Computed values

## SSb2Te2 (C2/m, monoclinic), freestanding sheet, layer count 1
PBE+D3(BJ) results
cleaving energy: 0.47 J m-2

## GeN4Si2 (Pm, monoclinic), neutral Ge-site vacancy (site 2 of 2), 28 atoms per supercell
DFT-PBE results
cell spin magnetic moment: 3.994 μ_B
largest on-site spin moment: 0.372 μ_B